{"compound": "Mo at the Σ3 STGB (boundary plane (111), tilt axis [1-10]) in bcc W", "system": "sitting substitutionally on W positions, solute excess counted as 1.44 solute atoms per nm²", "method": "r²SCAN + Landauer transport", "remark": "this method missed its lab check on pure metals' clean boundaries; may not be converged", "solute-induced increase in specific grain boundary resistance [fΩ m²]": 0, "area-specific resistance [fΩ m²]": 1.47, "mean electron reflection probability [%]": 55.4, "ballistic Landauer conductance per unit area [×10¹⁵ S/m²]": 0.3768}
{"compound": "Ni at the Σ7 (321)[-111] symmetric tilt grain boundary in bcc Mo", "system": "substituting for Mo, 5.38 solute atoms per nm²", "method": "r²SCAN + Landauer transport", "remark": "this method missed its lab check on pure metals' clean boundaries; the solute changed the boundary's structure; may not be converged", "solute-induced increase in specific grain boundary resistance [fΩ m²]": 0.244, "area-specific resistance [fΩ m²]": 1.01, "mean electron reflection probability [%]": 54.6, "ballistic Landauer conductance per unit area [×10¹⁵ S/m²]": 0.5407}
{"compound": "Ti at the Σ = 19 (331)[1-10] symmetric tilt boundary in face-centered cubic Cu", "system": "sitting substitutionally on Cu positions, solute excess counted as 0.9 solute atoms per nm²", "method": "PBEsol + Landauer transport", "remark": "the same calculation in r2SCAN missed its lab check on pure metals' clean boundaries; may not be converged", "solute-induced increase in specific grain boundary resistance [fΩ m²]": 0.136, "area-specific resistance [fΩ m²]": 0.388, "mean electron reflection probability [%]": 31.0, "ballistic Landauer conductance per unit area [×10¹⁵ S/m²]": 0.7984}
{"compound": "cobalt at a Σ5 coincidence-site-lattice symmetric tilt boundary in fcc Ir, (310) plane and [001] tilt axis", "system": "sitting substitutionally on Ir positions, solute excess counted as 4.28 solute atoms per nm²", "method": "PBEsol + Landauer transport", "remark": "the same calculation in r2SCAN missed its lab check on pure metals' clean boundaries; the solute hardly binds there; the solute's site lies off the boundary plane; the functionals differ widely on the added resistance; what a magnetic solute adds depends strongly on the functional; may not be converged", "solute-induced increase in specific grain boundary resistance [fΩ m²]": -0.050, "area-specific resistance [fΩ m²]": 0.734, "mean electron reflection probability [%]": 60.1, "ballistic Landauer conductance per unit area [×10¹⁵ S/m²]": 0.8193}